formula  symmetry  functional  electron density-of-states effective mass [m_0]  effective density of states at the conduction band edge at room temperature [cm⁻³]  CB1–CB2 separation [eV]  effective hole mass [m_0]  hole DOS mass m_dh [m_0]  effective valence band density of states (300 K) [cm⁻³]
Cs2PbBrCl3  I4mm  r2SCAN+rVV10  0.87  2e+19  0.00  0.38  1.1  2.9e+19
BaTaVO6  P3  r²SCAN  15  1.4e+21  0.03  2.5  2.4  9.1e+19
monoclinic barium holmium protactinium antimonide (Ba2HoPaSb4)  P2/m  r2SCAN+rVV10  0.51  9.3e+18  0.03  0.38  0.52  9.4e+18
tetragonal lithium yttrium fluoride (LiYF4)  I41/a  r²SCAN  16  1.7e+21  0.00  12  21  2.4e+21
orthorhombic SnAl2O4F2  Pnma  r²SCAN  0.44  7.3e+18  1.32  2.5  3.5  1.6e+20
orthorhombic silver zinc fluoride (AgZn2F5)  Cmcm  r²SCAN  0.47  8.1e+18  1.61  4.2  11  9.5e+20
orthorhombic potassium gold hydride (K2AuH)  Cmcm  r2SCAN+rVV10  1.1  2.9e+19  1.53  1.2  2.3  8.9e+19
tetragonal potassium indium aluminum selenide (K2InAlSe4)  I-4  r2SCAN+rVV10  0.31  4.4e+18  1.63  0.82  0.84  1.9e+19